Calculated properties

formula, symmetry, system, method, result, measured
SnMgO2, Aem2, -, rev-vdW-DF2, "ρ 5.445 g/cm3; average nearest-neighbour interatomic distance 2.063 Å; unit-cell edge length a 10.41 Å; lattice constant b 4.526 Å; c-axis lattice parameter 4.533 Å; ⟨d_NN⟩ (Mg site, 2-fold coordination) 2.000 Å", -
AlB₃P₄, Imm2, -, PBE+D3(BJ), ρ 2.261 g/cm3; average nearest-neighbour interatomic distance 1.910 Å; unit-cell edge length a 3.337 Å; lattice constant b 13.51 Å; c-axis lattice parameter 5.975 Å; average distance from the P site to its first coordination shell 1.911 Å, -
rock-salt yttrium monosulfide, Fm3̄m, -, PBEsol, "ρ 4.952 g/cm3; average nearest-neighbour interatomic distance 2.727 Å; unit-cell edge length a 5.454 Å; ⟨d_NN⟩ (Y site, 6-fold coordination) 2.727 Å", "density = 4.95 g/cm³ (cubic, theoretical density), a = 5.5 Å (NaCl structure)"
half-Heusler TiPtGe, F-43m, +0.8% uniaxial strain along [001], PBE, ρ 9.745 g/cm3; average nearest-neighbour interatomic distance 2.595 Å; distance from titanium to the closest atom in its first coordination shell 2.595 Å; longest Ti–neighbour distance in the first coordination sphere 2.595 Å; mean strain normal to the load axis -0.305 %, -
silicon, Ia3̄, "(001) biaxial strain, ε = +1.5%", PBE, ρ 2.473 g/cm3; average nearest-neighbour interatomic distance 2.345 Å; distance from silicon to the closest atom in its first coordination shell 2.345 Å; longest Si–neighbour distance in the first coordination sphere 2.422 Å; (001) out-of-plane strain -0.803 %, "Si (Si-III (gamma), cubic, Ia-3): density = 2.559 g/cm³ (metastable, after pressure release)"
ZrPdSi2, Pmc21, -, PBEsol, "ρ 6.609 g/cm3; average nearest-neighbour interatomic distance 2.498 Å; unit-cell edge length a 3.749 Å; lattice constant b 4.923 Å; c-axis lattice parameter 6.910 Å; ⟨d_NN⟩ (Zr site, 7-fold coordination) 2.694 Å", -
Hg₂STe, Cm, -, PBE, ρ 7.335 g/cm3; average nearest-neighbour interatomic distance 2.683 Å; unit-cell edge length a 16.57 Å; lattice constant b 4.479 Å; c-axis lattice parameter 7.731 Å; conventional-cell β 117.7 degrees, -
Sr2Sn2As3Cl3, Cm, -2.25% biaxial strain in the (100) plane, rev-vdW-DF2, ρ 4.572 g/cm3, -